Simulation summary

DFT (PBEsol) gives intermetallic LiNbRuPb (space group F-43m) a density of 10.59 g/cc, an average nearest-neighbor distance of 2.750 Å, an a of 6.350 Å and a mean distance between the lead site and the 8 closest atoms of 2.750 Å.
DFT (PBEsol) predicts that ErAsO4 (space group I41/a) has a density of 7.436 g/cc, an average nearest-neighbor distance of 1.811 Å, an a of 4.975 Å, a lattice parameter c of 11.05 Å and a mean distance between the erbium site and the 8 closest atoms of 2.338 Å.
DFT (PBEsol) gives ReFe2Si (space group Fm-3m) a density of 11.62 g/cc, an average nearest-neighbor distance of 2.473 Å, an a of 5.712 Å and a mean distance between the rhenium site and the 8 closest atoms of 2.473 Å.
DFT (r2SCAN) gives Tl3PoF (space group Pm-3m) a density of 9.304 g/cc, an average nearest-neighbor distance of 2.877 Å, an a of 5.315 Å and a mean distance between the thallium site and the 2 closest atoms of 2.657 Å.
DFT (r2SCAN) predicts that Cs2Rb2NiPdSe4 (space group Pmm2) has a density of 4.993 g/cc, an average nearest-neighbor distance of 2.900 Å, an a of 3.734 Å, a lattice parameter b of 7.810 Å, a lattice parameter c of 10.47 Å and an average first-shell bond length around the Rb site of 3.650 Å.
DFT (PBEsol) predicts that the bismuth phosphide BiP (space group P2_1/m) (0.5 GPa) has a density of 8.258 g/cc, an average nearest-neighbor distance of 2.555 Å and a minimum nearest-neighbour distance for Bi of 2.892 Å.
DFT (PBEsol) gives Y2STeH2 (space group P-3m1) a density of 5.685 g/cc, an average nearest-neighbor distance of 2.445 Å, an a of 3.818 Å, a lattice parameter c of 7.855 Å and a mean distance between the yttrium site and the 3 closest atoms of 2.207 Å.
DFT (r2SCAN) predicts that intermetallic Au2Cu3 (space group C2/m) has a density of 13.80 g/cc, an average nearest-neighbor distance of 2.621 Å, an a of 8.515 Å, a lattice parameter b of 3.812 Å, a lattice parameter c of 6.033 Å and a β (conventional cell) of 134.1 degrees.
DFT (r2SCAN) predicts that the yttrium indium aluminum nitride YInAl2N4 (space group C2/m) has a density of 5.969 g/cc, an average nearest-neighbor distance of 2.122 Å, an a of 10.49 Å, a lattice parameter b of 3.141 Å, a lattice parameter c of 5.380 Å and a β (conventional cell) of 99.99 degrees.
DFT (r2SCAN) gives the silver nickel indium antimonide AgNi2InSb (space group P3m1) a density of 9.022 g/cc, an average nearest-neighbor distance of 2.605 Å, an a of 4.232 Å, a lattice parameter c of 5.480 Å and a mean distance between the silver site and the 11 closest atoms of 2.870 Å.
DFT (r2SCAN) predicts that AgGeSeF (space group P4/nmm) has a density of 6.577 g/cc, an average nearest-neighbor distance of 2.576 Å, an a of 3.891 Å, a lattice parameter c of 9.289 Å and a mean distance between the germanium site and the 4 closest atoms of 2.381 Å.
DFT (r2SCAN) gives Zn6Se5Te (space group P-3m1) a density of 6.470 g/cc, an average nearest-neighbor distance of 2.649 Å, an a of 3.793 Å, a lattice parameter c of 18.85 Å and a mean distance between the zinc site and the 6 closest atoms of 2.697 Å.
DFT (PBEsol) gives the cerium iron boride CeFe3B2 (space group P6/mmm) a density of 8.506 g/cc, an average nearest-neighbor distance of 2.182 Å, an a of 5.107 Å, a lattice parameter c of 2.846 Å and a mean distance between the iron site and the 4 closest atoms of 2.049 Å.
DFT (r2SCAN) predicts that intermetallic WMoRuIr5 (space group Pmm2) has a density of 19.28 g/cc, an average nearest-neighbor distance of 2.719 Å, an a of 3.857 Å, a lattice parameter b of 3.883 Å, a lattice parameter c of 7.717 Å and a mean distance between the tungsten site and the 12 closest atoms of 2.733 Å.
DFT (PBEsol) gives intermetallic DyCuPb (space group P4/nmm) a density of 9.695 g/cc and an average nearest-neighbor distance of 2.885 Å.
DFT (r2SCAN) predicts that the magnesium hafnium zirconium antimonide Mg2HfZrSb4 (space group P2/m) has a density of 6.518 g/cc, an average nearest-neighbor distance of 2.935 Å, an a of 7.145 Å, a lattice parameter b of 4.110 Å, a lattice parameter c of 7.375 Å and a β (conventional cell) of 108.7 degrees.
Experimentally, PtSe2 (P-3m1) has a density of 9.53 g/cm³ and a = 3.724, c = 5.062 Å (trigonal, C6). r²SCAN+rVV10 gives sudovikovite (PtSe2) a density of 9.212 g/cc, an average nearest-neighbor distance of 2.518 Å, an a of 3.736 Å, a lattice parameter c of 5.266 Å and a minimum nearest-neighbour distance for Pt of 2.518 Å.
DFT (r2SCAN) predicts that AuCu2GeTe4 (space group P1) has a density of 6.867 g/cc, an average nearest-neighbor distance of 2.577 Å, an a of 7.367 Å, a lattice parameter b of 7.383 Å and a lattice parameter c of 8.539 Å.
DFT (PBEsol) predicts that intermetallic Ti2Cu (space group Fd-3m) has a density of 5.885 g/cc, an average nearest-neighbor distance of 2.549 Å, an a of 11.29 Å and a mean distance between the copper site and the 6 closest atoms of 2.549 Å.
DFT (r2SCAN) gives In5N2Sb3 (space group Immm) a density of 6.945 g/cc, an average nearest-neighbor distance of 2.583 Å, an a of 3.482 Å, a lattice parameter b of 5.497 Å, a lattice parameter c of 24.17 Å and a mean distance between the nitrogen site and the 6 closest atoms of 2.543 Å.
DFT (r2SCAN) gives Sr6SnSiNF (space group F-43m) a density of 4.261 g/cc, an average nearest-neighbor distance of 2.748 Å, an a of 10.32 Å and a mean distance between the strontium site and the 2 closest atoms of 2.581 Å.
DFT (r2SCAN) predicts that AsGa3N4 (space group Pmm2) has a density of 5.666 g/cc, an average nearest-neighbor distance of 1.967 Å, an a of 3.210 Å, a lattice parameter b of 6.751 Å, a lattice parameter c of 4.599 Å and a mean distance between the arsenic site and the 4 closest atoms of 2.161 Å.
DFT (r2SCAN) predicts that WMn2AlB4 (space group Pmmm) has a density of 8.154 g/cc, an average nearest-neighbor distance of 1.977 Å, an a of 2.981 Å, a lattice parameter b of 3.056 Å, a lattice parameter c of 8.136 Å and a mean distance between the tungsten site and the 12 closest atoms of 2.360 Å.
DFT (r2SCAN) gives the calcium silver sulfide CaAg2S4 (space group I4_1/a) a density of 4.284 g/cc, an average nearest-neighbor distance of 2.453 Å, an a of 7.056 Å, a lattice parameter c of 11.96 Å and a mean distance between the sulfur site and the 2 closest atoms of 2.383 Å.